Calculated properties

| crystal | symmetry | system | theory | remark | result |
|---|---|---|---|---|---|
| NbMoSi2C4 | P3m1 | In substituting for Mo, substituted fraction x = 1/4 | r²SCAN | - | unit-cell edge length a 3.190 angstrom; unit-cell parameter c 11.07 angstrom; mean dopant–neighbour distance over the 4 closest atoms 2.217 angstrom; per-atom volume change ΔV/V0 1.715 % |
| TiTaMo4 | Cmmm | - | PET-OMat-S (machine-learned potential) | - | B0 215 GPa |
| Ta2Ru | P-3m1 | Hf substituting for Ta (next to 5 Ru and 3 Ta), substituted fraction x = 1/24 | r2SCAN+SOC | - | DOS within ~0.4 eV of EF 0.434 states/eV per atom |
| Nb6Mn5Ru | Immm | (001) face, thickness t = 19.4 Å | DFT-LDA | doubtful: it includes the strain energy of another functional's geometry | surface energy per unit area 2.9 J m⁻² |
| Ta3Ir2PdGaAlIn | Pm | - | MN15-L | - | DOS within ~0.4 eV of EF 0.465 states/eV per atom |
| Ge7Si | Pm | neutral antisite Si on the Ge sublattice (site 6 of 7), 32-atom host supercell | r²SCAN | - | mean outward relaxation of the nearest neighbours around the defect -0.040 angstrom; maximum change in position of a host atom 0.041 angstrom |
| Y5Pt2Ag | Fmmm | Co substituting for Pt, substituted fraction x = 1/8 | HSE | - | DOS within ~0.4 eV of EF 0.809 states/eV per atom |
| In4GaAs3Sb2 | R3m | (11-20) face, thickness t = 6.6 Å | MACE-MPA-0 (machine-learned potential) | - | surface energy per unit area 0.4 J m⁻² |
| LaRh2NiGa4 | R-3m | - | HSE | - | DOS within ~0.4 eV of EF 0.365 states/eV per atom |
| In2Ga2PAs3 | P-4m2 | neutral In vacancy, 32-atom cell, from the pure elements | r²SCAN | - | formation enthalpy 4.0 eV |
| Ti5WRu6 | - | slab cut parallel to the (001) plane, ~13 Å thick ({110} of the parent cubic lattice), outermost Ru replaced by Rh | GGA-PBEsol | - | work function 4.5 eV |
| ZrPtZn2 | F-43m | (110) face, thickness t = 8.9 Å | r²SCAN | - | surface energy per unit area 1.5 J m⁻² |
| InGa4AlP6 | C2 | - | rev-vdW-DF2 | - | theoretical maximum bandgap in the neighbourhood of the Fermi energy 1.452 eV; theoretical highest occupied to lowest unoccupied eigenvalue gap 1.452 eV |
| Zn8S3Te5 | Pm | - | DFT-LDA | - | theoretical maximum bandgap in the neighbourhood of the Fermi energy 0.349 eV; theoretical highest occupied to lowest unoccupied eigenvalue gap 0.349 eV |
| L21 ZrCu2In | - | (110) face, thickness t = 4.5 Å | MACE-MPA-0 (machine-learned potential) | - | surface energy per unit area 1.1 J m⁻² |
| Mg2InGa | P4/mmm | neutral antisite In on the Mg sublattice, 32-atom host supercell | GGA-PBEsol | - | DOS within ~0.4 eV of EF 0.370 states/eV per atom |
| LuCd8S9 | R3m | far pair | HSE | doubtful: it includes the strain energy of another functional's geometry | pair interaction energy (negative = attractive) 0.452 eV |
| ScCu2Si | Cmcm | neutral Si vacancy defect, 32-atom host supercell | HISS | - | DOS within ~0.4 eV of EF 0.314 states/eV per atom |
| CdInPSe | R3m | - | r²SCAN | - | G_VRH 24.35 GPa; Hill-averaged Young's modulus 64.38 GPa; elastic modulus C11 98.49 GPa; elastic modulus C12 42.39 GPa; elastic modulus C13 37.97 GPa; elastic modulus C33 109.1 GPa |
| MgAs2O6 | P-31m | (11-20) face, thickness t = 9.6 Å | r2SCAN+D3(BJ) | - | ionization potential (IP) 8.0 eV |
| MgNiSn2 | Cmmm | (100) surface, 6.9 Å film | HSE | doubtful | DOS within ~0.2 eV of EF 0.524 states/eV per atom |
| PtInF6 | C2/m | - | rVV10 | without LO-TO splitting | highest phonon wavenumber at q = 0 (without LO–TO splitting) 496 cm-1 |
| RbKAu2S2 | Amm2 | P substituting for S (6-fold site), substituted fraction x = 1/8 | r2SCAN+D3(BJ) | - | substitutional energy 1.8 eV |
| Sc3BSn | R-3m | Pb substituting for Sn, substituted fraction x = 1/7 | GGA-PBEsol | - | substitutional energy 0.4 eV |